MgNSr3 (No. 166), F at the N position (F_{N}), 1 in 7 by r2SCAN -> length of lattice vector a 7.607 Å, length of lattice vector c 9.317 Å, average distance from the dopant site to its 6 nearest neighbors 2.864 Å, relative change in volume per atom 1.036 %
Al5AsN4 (No. 8), Si at the Al position (Si_{Al}) (next to 4 N), 1 in 15 by r2SCAN -> length of lattice vector a 5.492 Å, lattice parameter b 17.08 Å, length of lattice vector c 3.128 Å, average distance from the dopant site to its 4 nearest neighbors 1.791 Å, relative change in volume per atom -0.412 %
Ag2CuS4Ti (No. 121), Cr at the Ti position (Cr_{Ti}), 1 in 4 by r2SCAN -> length of lattice vector a 5.398 Å, length of lattice vector c 11.46 Å, average distance from the dopant site to its 4 nearest neighbors 2.118 Å, relative change in volume per atom -1.394 %
SrLu2O4 (Cmcm), Ca substituting for Sr, 1 in 4 by HSE06 -> length of lattice vector a 3.290 Å, lattice parameter b 10.90 Å, length of lattice vector c 10.94 Å, average distance from the dopant site to its 6 nearest neighbors 2.508 Å, relative change in volume per atom -1.232 %